Calculated properties

At the r²SCAN level, Ca1 Ge4 O9 (space group C2) (biaxial ε∥ = -0.5%, (010) plane) shows a lattice parameter along the a axis of 7.172 Å, a cell length b of 11.17 Å, a cell parameter along the c axis of 4.691 Å, a volumetric mass density of 4.670 g/cm³, a nearest-neighbor distance averaged over all atoms of 1.801 Å and a shortest Ca–neighbor distance in the first coordination shell of 2.402 Å. In experiments on unstrained Ca1 Ge4 O9 (hexagonal), the density is 4.61 g/cm³.
At the WC level, SiSe2 (space group I-42d) (+1.2% biaxial strain in the (001) plane) shows a strain energy of 0.229 meV per atom and an average in-plane stress (σxx + σyy)/2 (tensile > 0) of 0.207 GPa.
According to DFT-LDA, Cs2H2S (space group I4/mmm) has a mean atomic volume of 24.1 A^3/atom.
According to r²SCAN, Cd1 Pd4 Sc1 (space group F-43m) has a heat of formation of -0.56 eV/atom.
According to DFT-LDA, Au2AgGa (space group P4/mmm) has a heat of formation of -0.12 eV/atom.
At the GGA-PBEsol level, As7 B4 Ga3 (space group R3m) shows a computed smallest valence-to-conduction band gap at the same k-point of 0.229 eV.
At the r²SCAN level, Ru1 Ta3 (space group Fm-3m) (cell parameters taken from Ta3Nb) shows an electron-phonon coupling constant λ of 0.323 and an electron mean free path λ (300 K) of 8.848 nm.
According to LAK, C1 N1 Ru1 W1 (space group Pmn21) has a N(E) within ~0.2 eV of EF of 0.409 states/eV per atom.